- reaction Ru(cymene)(chd)(g) + 5 H2(g) → Ru(s) + 8 C2H4(g), chd: 1,3-cyclohexadiene, cymene: p-cymene: ωB97M-V with measured sublimation enthalpies (remark: this method missed its lab check) heat of reaction at 298 K (ΔH) 2.48 eV
- gas-phase ion-pair process e⁻ + Fe(CO)(NO) → Fe(CO)⁺ + NO⁻ + e⁻: PBE0-D3(BJ)//ωB97X-D3(BJ) (remark: not checked against measurements) thermochemical onset at 0 K 8.82 eV
- the aqueous half-reaction [Sn(H2PO4)(OH)3(H2O)2] + 2 H⁺ + 2 e⁻ ⇌ [Sn(HPO4)(H2O)3] + 2 H2O, ligand, in any protonation state: phosphate: ωB97M-V/SMD//B3LYP-D4 with 12 explicit outer waters (remark: the method's mean absolute error on like measurements is 0.19 V) standard half-cell reduction potential versus SHE 0.15 V
- amorphous InGaZnO4 with 6.9 OH per nm², N atom (bonded to 2 C and Zr, and to Ga of the surface; N-C 1.47 Å, N-Zr 2.35 Å, N-surface Ga 2.16 Å) of intact adsorbed ZrCp(NMe2)3, coverage 0.86 per nm²: r²SCAN ΔSCF on r²SCAN+rVV10 geometries (remark: its lab check passed, but had no case like this; one small patch, and a learned potential made the glass; the surface is metastable, as it has a lower form; at best metastable, as a reacted form is lower) N 1s core ionization energy (relative to the vacuum level of the surface with no adsorbate, calibrated using one experimental peak) 403.10 eV
- slab model of the antipolar orthorhombic Pbca Hf₀.₅Zr₀.₅O₂ (100) surface (free-standing, 6 cation layers), bare slab biaxially strained by -1.5%, Hf and Zr on alternating cation planes, indices based on a 10.0 × 5.2 × 5.1 Å unit cell: one-shot HSE06 on r²SCAN+rVV10 orbitals and geometries (remark: this method missed its lab check; the k-mesh can miss a band edge) IP (bulk VBM, higher-vacuum-level side) 8.79 eV, ionisation energy I from bulk E_v at the face with lower E_vac 8.47 eV
- Si(100)-(2×1), with one OH and one H on each dimer, and every OH on the same side of the row, surface Si atom (bonded to H and 2 Si, and to C of the adsorbate; 1.4 Å below the adsorbate-free surface's top heavy atom) beside reacted HCOOH (inserted into a surface Si-Si bond), coverage 0.85 per nm²: r²SCAN+rVV10 (remark: other products may be lower) bonded Si–H distance 1.49 Å, min. Si-Si bond distance 2.34 Å, length of the longest silicon–silicon bond 2.36 Å, surface–adsorbate Si–C bond length 1.94 Å
- the gas-phase reaction Si(CH3)3(NHSi(CH3)3) + C6H5OH → Si(CH3)3(OC6H5) + Si(CH3)3(NH2), second reactant: a molecular model of a phenolic hydroxyl; surface modeled: an oxidised carbon mask, or a resist: transition-state theory with Eckart tunneling on ωB97M-V//ωB97X-D3(BJ) (remark: not checked against measurements; part of the path wasn't followed, so the barrier may be higher) log10 of the per-collision reaction probability at 100 °C in the high-pressure limit -18.2, log10 of the per-collision reaction probability at 200 °C in the high-pressure limit -15.9, log10 of the per-collision reaction probability at 300 °C in the high-pressure limit -14.5, log10 of the per-collision reaction probability at 400 °C in the high-pressure limit -13.4
- single Al atom on unsupported 1H-phase WS₂ monolayer with a pore left by removing one W and its full shell of six S: rev-vdW-DF2 on r²SCAN+rVV10 geometries (remark: the same calculation in r2SCAN+rVV10 missed its lab check; the empty opening is metastable) binding energy at the most stable site, relative to the free atom (positive = bound) 6.93 eV, energy at the most stable site relative to an adatom on the pristine sheet -5.89 eV
- hexagonal indium(III) arsenide in P6₃mc, IDB* configuration of the (101̄0) inversion domain boundary, periodic images 30 Å apart: r²SCAN (remark: not checked against measurements; a shift away from the gap comes only from the repetition) theoretical band-gap shrinkage -0.027 eV, ΔE_VBM (E_VBM minus that of the perfect crystal) -0.010 eV, conduction-band-edge shift with respect to the defect-free crystal, ΔE_CBM 0.017 eV
- the aqueous oxidation of the Si-Si bond of SiH(OSiH3)2-SiH3 (a cluster model of silicon's native oxide) by peracetic acid, 3 further explicit waters, etchant at 1 mol/L, multistep oxidation: PBE0-D3(BJ)/SMD//B3LYP-D4 (remark: this method missed its lab check) largest free energy barrier at 25 °C measured from the reactants or any preceding minimum 72.0 kJ mol⁻¹, per-bond log10 TST rate (rate in s⁻¹) for 1 M etchant at T = 25 °C 0.2
- wurtzite beryllia in P6₃mc, Be-site Li: r²SCAN lithium Bader net charge at a total defect charge of -1 0.87 e
- tetragonal zirconium oxide in P4₂/nmc, O-site Si, dopant-favourable growth limit, (Δμ_Si, Δμ_O) = (-0.1, -4.64) eV with respect to the elements: r²SCAN with HSE06 band edges (remark: not checked against measurements) E_f(q = -3, E_F = E_VBM) 20.63 eV, E_f(q = -4, E_F = E_VBM) 25.84 eV
- Ge (Fd-3m) doped with 1.56 at.% substitutional Tl (6.8×10²⁰ cm⁻³), neutral dopants arranged periodically, fixed undoped r2SCAN cell, without spin-orbit interaction, E_c evaluated at L: r²SCAN (remark: not checked against measurements) Fermi level depth below the valence band maximum (undoped host, rigid-band approximation, same hole concentration) 0.328 eV, DOS at the Fermi level in the rigid-band approximation (undoped host, same hole density) 3.4e+21 per eV per cm³
- amorphous SiO₂ slab terminated by 4.1 F per nm², RuO4 adsorbed, A = 1.45 nm² per cell: transition-state theory on rev-vdW-DF2//r²SCAN+rVV10 (remark: not checked against measurements; one patch of a glass that a learned potential made; the slab has a lower form) k_B T² d ln k_des/dT for molecular desorption at 250 °C 0.28 eV, log10 of the molecular desorption rate constant in s⁻¹ at 150 °C 11.7, log10 of the molecular desorption rate constant in s⁻¹ at 250 °C 12.4, log10 of the molecular desorption rate constant in s⁻¹ at 350 °C 12.8, log10 of the molecular desorption rate constant in s⁻¹ at 450 °C 13.1
- wurtzite Al₀.₈₆Sc₀.₁₄N(0001) capacitor with short-circuited Pt(111) electrodes, 8 cation layers thick, ordered alloy with zigzag minority-cation chains, fcc Pt strained to match the film, abrupt interfaces, single domain, layers numbered from the interface the polarization points away from: r²SCAN+rVV10 (remark: not checked against measurements) layer-resolved density of states at E_F for cation layer 1 0.013 per eV per cation, layer-resolved density of states at E_F for cation layer 2 0.0016 per eV per cation, layer-resolved density of states at E_F for cation layer 3 0.00020 per eV per cation, layer-resolved density of states at E_F for cation layer 4 4.2e-05 per eV per cation, layer-resolved density of states at E_F for cation layer 5 0.00011 per eV per cation, layer-resolved density of states at E_F for cation layer 6 0.00047 per eV per cation
- aqueous-phase Si–N bond breaking by H₃PO₄ in silicon nitride modeled by the Si(OH)₃-NH₂ cluster, associative attack at 1 molar etchant, with 2 more water molecules included explicitly: ωB97M-V/SMD//B3LYP-D4 (remark: this method missed its lab check) electronic complexation energy (reactant complex minus separated reactants) -76.9 kJ mol⁻¹, electronic energy of TS1 (Si–O bond formation) relative to the isolated reactants -70.4 kJ mol⁻¹, relative electronic energy of the adduct intermediate (separated reactants set to zero) -115.2 kJ mol⁻¹, electronic energy change from the isolated reactants to transition state 2 (Si-N bond dissociation) -75.3 kJ mol⁻¹, relative electronic energy of the product complex (separated reactants set to zero) -140.1 kJ mol⁻¹
- reaction H2* → 2 H* on Al-terminated γ-TiAl(110): RPBE//rev-vdW-DF2 (remark: a lower path, on which other bonds change too, may exist) forward barrier E_a,fwd, referenced to the adsorbed reactant 1.04 eV, transition-state energy relative to the gas-phase reactant 1.04 eV
- hexagonal tantalum mononitride in P6̄m2, WC-type, uniaxial strain perpendicular to (0001), lateral lattice parameters fixed: RPBE (remark: not checked against measurements; in r2SCAN an instability sets in before the peak) ideal strength with lateral strains fixed at zero (first peak in true stress) 101.5 GPa, critical engineering strain ε_c at peak tensile stress 33 %
- porous organosilica glass (SiCOH) with Me/Si = 2/3 (simulation cell: Si₂₇C₁₈O₄₅H₅₄), one Kr atom, closest guest–host pair Kr···H at 2.95 Å, in one cell's bottleneck centred 2.49 Å from the nearest atom of the glass without the guest: r²SCAN+rVV10 (remark: the glass is a bond-switching model) hop distance over the barrier 2.3 Å, largest net atomic displacement in the glass network on barrier crossing 0.7 Å, migration energy E_m for that individual jump from its shallower side, computed with coarser settings 0.00 eV, hopping barrier for that one jump from its deeper minimum, using coarser settings 0.08 eV
- Si in place of one Ti atom 0.6 Å below the Si/Ti-terminated C54-TiSi2(131) surface, indices refer to a cell with a < b < c: rev-vdW-DF2 (remark: metastable, as a structure with a displaced host atom lies lower) vertical position of Si above the clean surface's outermost atoms -0.63 Å, displacement Δr of Si from its nominal lattice site 0.64 Å, distance from the Si atom to its nearest Si neighbor 2.41 Å, nearest-neighbor Si–Ti distance 2.68 Å, net charge on silicon (Bader partitioning) -0.21 e, greatest distance moved by a host atom 0.71 Å
- tBuNH2 adsorbed on hydroxylated α-Al2O3(0001), with 15.3 bridging OH per nm², molecular adsorbate, areal density 0.73 nm⁻²: r²SCAN+rVV10 Bader charge on the adsorbate (net, positive for electron loss) 0.01 e, VL shift upon adsorption -0.08 eV
- interstitial Mg in amorphous Ta₂O₅, charge state +2, ground-state site in each structural model, averaged over models: r²SCAN (remark: a learned potential made the glass) Bader partial charge of magnesium 1.78 e, total spin moment M_tot 0 μB
- W on Se's site in free-standing monolayer WSe2 (2H) under 4% biaxial tension: r²SCAN+rVV10 (remark: not checked against measurements) formation energy when neutral (from bcc W and solid Se) 6.02 eV, E_f (q = 0, W-rich) 5.28 eV, E_f (q = 0, Se-rich) 7.50 eV
- Cl-for-O substitution in amorphous In-Ga oxide with 3 In to every 1 Ga, O site, first shell in the undefected cell: 2 Ga at 1.84, 1.98 Å + 2 In at 2.24, 2.43 Å: DD-PBE0 (remark: a learned potential made the glass; not checked against measurements; one site in one model; includes a lasting rearrangement of the glass) (-1/+1) level's depth below the conduction band minimum -0.18 eV
- pristine Cu(111), reacted Si(nPr)Cl3 (split into C3H7Cl2Si (on Cu) and Cl (on Cu)), θ = 1.14 nm⁻²: r²SCAN on r²SCAN+rVV10 geometries (remark: other products may be lower) Φ (with adsorbate) 4.64 eV
- cubic Cu₅Lu in F4̄3m, at the r2SCAN equilibrium geometry: r²SCAN + Boltzmann transport with a constant relaxation time (remark: this method missed its lab check on Hall coefficients for a constant mean free path) ordinary Hall coefficient R_0 in the weak-field limit at 295 K (negative for electron-like carriers) 1.98 ×10⁻¹⁰ m³/C
- electron-impact dissociative attachment of GeH₂(OH₂) gas forming GeH(OH₂) and H⁻: r²SCAN-D4//ωB97X-D3(BJ) (remark: not checked against measurements) thermochemical onset at 0 K 2.24 eV
- polar o-phase (Pca21) HfO₂ (111) film with 5 layers of metal ions and vacuum on both sides, c-axis polarization, 1×2 surface periodicity, positive face gaining and negative face losing 1 O²⁻ per 90 Å²: r²SCAN+rVV10 (remark: not checked against measurements) average bond length in cation layer 1 from the positive polar surface 2.116 Å, average bond length in cation layer 2 from the positive polar surface 2.131 Å, average bond length in cation layer 3 from the positive polar surface 2.131 Å, average bond length in cation layer 4 from the positive polar surface 2.129 Å, average bond length in cation layer 5 from the positive polar surface 2.102 Å
- hcp titanium, vacancy: RPBE (remark: the same calculation in PBEsol missed its lab check) minimum principal component of the elastic dipole tensor (positive = expansive) -5.4 eV, P_2, elastic dipole tensor eigenvalue with P_1 ≤ P_2 ≤ P_3 (positive for expansion) -3.8 eV, largest eigenvalue of the defect force-dipole tensor (positive when the defect expands the lattice) -3.8 eV
- monoclinic Al₇BN₈ in Cm, B-site Na, ordered alloy: r²SCAN (remark: the spin is unsure) no. of unpaired e⁻ (charge -1) 1, no. of unpaired e⁻ (charge -2) 0.0
- one oxygen atom per cell adsorbed on CsCl-type ScAl(110), 128 Å² surface supercell: r²SCAN (remark: not checked against measurements; the bare face reconstructs in this cell) k∥-conserving fraction of electron reflection 0.82, fraction of electrons reflected into a different band 0.08
- monoclinic P21/c ZrO₂ with 9.38% cation-site Ca doping and 4.69% of O sites vacant for charge compensation, unstressed, disorder represented by a single Zr₂₉Ca₃O₆₁ quasirandom cell: r²SCAN+rVV10 (remark: not checked against measurements) bulk modulus (Voigt–Reuss–Hill average) 190 GPa, G_VRH 81 GPa